| formula | system | functional | remark | result |
|---|---|---|---|---|
| AlAs (F-43m) with 6.25% of the As atoms replaced by Ge (1.4×10²¹ cm⁻³) | periodic dopants in charge state q = 0, undoped lattice parameters from r2SCAN | r2SCAN meta-GGA | not checked against measurements | change from spin-orbit coupling in the Fermi level's depth in the band (undoped host with as many holes in rigid bands) 0.087 eV |
| Nb_Ga-substituted α-Ga2O3 (R-3c) at an Nb fraction of 1.56% on the Ga site, 6.5×10²⁰ cm⁻³ | periodic dopants in charge state q = 0, undoped lattice parameters from r2SCAN | r2SCAN meta-GGA | not checked against measurements; dopant states pin the Fermi level, so the carrier count is an estimate | change from spin-orbit coupling in the Fermi level's depth in the band (undoped host with as many electrons in rigid bands) 0.000 eV |
| Si-doped GaAlAs2 (P-4m2, 6.25% of Al sites substituted, 6.8×10²⁰ cm⁻³) | ordered alloy, periodic dopants in charge state q = 0, undoped lattice parameters from r2SCAN | r2SCAN meta-GGA | not checked against measurements | change from spin-orbit coupling in the Fermi level's depth in the band (undoped host with as many electrons in rigid bands) -0.001 eV |
| GaAlAs2 (P-4m2) with Mg on 12.5% of the Ga sites (1.4×10²¹ cm⁻³) | ordered alloy, periodic array of neutral dopants, at the undoped r2SCAN lattice | r2SCAN meta-GGA | not checked against measurements | change from spin-orbit coupling in the Fermi level's depth in the band (undoped host with as many holes in rigid bands) 0.094 eV |
| Zn2SnO4 (P4122) with Hf on 6.25% of the Zn sites (1.5×10²¹ cm⁻³) | periodic array of neutral dopants, site beside 6 O, at the undoped r2SCAN lattice, site symmetry 2 | r2SCAN meta-GGA | not checked against measurements; another form is close in energy, and other methods may prefer it | change from spin-orbit coupling in the Fermi level's depth in the band (undoped host with as many electrons in rigid bands) -0.001 eV |
| Ia-3 In2O3 containing 1.9×10²¹ Br atoms/cm³ in place of 4.17% of the O atoms | periodic dopants in charge state q = 0, undoped lattice parameters from r2SCAN | r2SCAN meta-GGA | not checked against measurements | change from spin-orbit coupling in the Fermi level's depth in the band (undoped host with as many electrons in rigid bands) -0.002 eV |
| CdTe (F-43m) at a substitutional Li doping level of 4.5×10²⁰ cm⁻³ (Cd-site dopant fraction x = 3.12%) | periodic dopants (q = 0), undoped r2SCAN+rVV10 cell | r2SCAN meta-GGA | not checked against measurements | change from spin-orbit coupling in the Fermi level's depth in the band (undoped host with as many holes in rigid bands) 0.107 eV |
| CdTe (F-43m) with Sb on 3.12% of the Te sites (4.5×10²⁰ cm⁻³) | periodic array of neutral dopants, at the undoped r2SCAN+rVV10 lattice | r2SCAN meta-GGA | not checked against measurements | change from spin-orbit coupling in the Fermi level's depth in the band (undoped host with as many holes in rigid bands) 0.107 eV |
| W_Zn-doped Zn2SnO4 (P4122) at 6.25% site fraction, 1.5×10²¹ W/cm³ | periodic array of neutral dopants, site beside 6 O, at the undoped r2SCAN lattice, site symmetry 2 | r2SCAN meta-GGA | not checked against measurements | change from spin-orbit coupling in the Fermi level's depth in the band (undoped host with as many electrons in rigid bands) 0.000 eV |
| InAlP2 (P-4m2) with Te on 1.56% of the P sites (3.4×10²⁰ cm⁻³) | ordered alloy, periodic array of neutral dopants, at the undoped r2SCAN lattice | r2SCAN meta-GGA | not checked against measurements | change from spin-orbit coupling in the Fermi level's depth in the band (undoped host with as many electrons in rigid bands) 0.023 eV |
| GaSb (F-43m) with 6.25% of the Ga atoms replaced by Sn (1.1×10²¹ cm⁻³) | periodic dopants (q = 0), undoped r2SCAN+rVV10 cell | r2SCAN meta-GGA | not checked against measurements | change from spin-orbit coupling in the Fermi level's depth in the band (undoped host with as many electrons in rigid bands) -0.006 eV |
| substitutionally C-doped InAlP2 (P-4m2, 6.25% of P sites, 1.4×10²¹ cm⁻³) | ordered alloy, periodic dopants in charge state q = 0, undoped lattice parameters from r2SCAN | r2SCAN meta-GGA | not checked against measurements | change from spin-orbit coupling in the Fermi level's depth in the band (undoped host with as many holes in rigid bands) 0.026 eV |
| SiGe (F-43m) at a substitutional Tl doping level of 3.7×10²⁰ cm⁻³ (Si-site dopant fraction x = 1.56%) | ordered alloy, periodic dopants in charge state q = 0, undoped lattice parameters from r2SCAN | r2SCAN meta-GGA | not checked against measurements | change from spin-orbit coupling in the Fermi level's depth in the band (undoped host with as many holes in rigid bands) 0.053 eV |